Calculated properties

| Formula | Symmetry | Theory | Result |
|---|---|---|---|
| Hf2VIrO8 | Cmm2 | r2SCAN | shear modulus (Hill average) 98.00 GPa; Young's modulus (Hill average) 259.4 GPa; Poisson's ratio (Hill average) 0.323; longitudinal speed of sound in a polycrystal 6.499 km/s; transverse speed of sound in a polycrystal 3.321 km/s |
| InAsO4 | I-4 | MACE-MPA-0 (machine-learned potential) | shear modulus (Hill average) 12.08 GPa; Young's modulus (Hill average) 30.84 GPa; elastic constant C11 42.72 GPa; elastic constant C12 3.39 GPa; elastic constant C13 20.79 GPa; elastic constant C33 34.02 GPa |
| GaO₄V | I-4, tetragonal | PET-OMat-S (machine-learned potential) | shear modulus (Hill average) 15.54 GPa; Young's modulus (Hill average) 33.59 GPa; elastic constant C11 37.05 GPa; elastic constant C12 -10.81 GPa; elastic constant C13 9.24 GPa; elastic constant C33 37.26 GPa |
| CuFSeSr | P4/nmm, tetragonal | r2SCAN | shear modulus (Hill average) 20.60 GPa; Young's modulus (Hill average) 56.14 GPa; elastic constant C11 133.1 GPa; elastic constant C12 31.71 GPa; elastic constant C13 50.72 GPa |